DFT results

We ran r2SCAN on CaPd5Bi2 (Immm) and found that its ρ × λ (worst axis) is 23.2 ×10⁻¹⁶ Ω m². We ran r2SCAN+rVV10 on Cs2Li2SnI6 (C2/m) and found that its electric field gradient (EFG) V_zz at cesium nuclei is -1.59 ×10²¹ V/m², its Cs-site field-gradient asymmetry parameter is 0.40, its unsigned quadrupole coupling constant (QCC) of Cs is 0.132 MHz, its highest ν_NQR(Cs) is 0.028 MHz, its electric field gradient (EFG) V_zz at lithium nuclei is 0.21 ×10²¹ V/m² and its Li-site field-gradient asymmetry parameter is 0.01. We ran r2SCAN on Hf3Si (I4/mmm) and found that its ρ × λ (worst axis) is 19.1 ×10⁻¹⁶ Ω m². When SrMg8Ag4 (I4/mmm) is calculated with r2SCAN, the interband part of Im ε(ω) at a photon energy of 3 eV is 5.9 and the interband part of Im ε(ω) at a photon energy of 5 eV is 2.1.